Calculated properties

- amorphous In-Ga-Zn oxide (In:Ga:Zn = 5:1:6), O vacancy holding one H (charge -1; with two electrons trapped on metals): r2SCAN (remark: not checked against measurements; a learned potential made the glass; with the core hole its sign may differ; most sites may ionize in a larger cell; some sites aren't minima in HSE06; some sites include a lasting rearrangement of the glass; most sites are probably less stable than at charge +1) scatter (1σ) of the initial-state O 1s binding-energy shift among 28 sites, each averaged over the O within 4 Å of the defect, relative to the same atoms without it 0.07 eV
- a-InGaZnO4 cooled at a rate of 3 × 10¹² K/s, interstitial H (charge -1; with two electrons trapped on metals): r2SCAN (remark: not checked against measurements; a learned potential made the glass; with the core hole its sign may differ; some sites may ionize in a larger cell; some sites aren't minima in HSE06; most sites include a lasting rearrangement of the glass; most sites are probably less stable than at charge +1) 1σ scatter of initial-state O 1s core-level binding-energy shifts over 33 sites, each averaged over the O (excluding hydroxyl O) within 4 Å of the defect, with respect to the same atoms in the defect-free structure 0.13 eV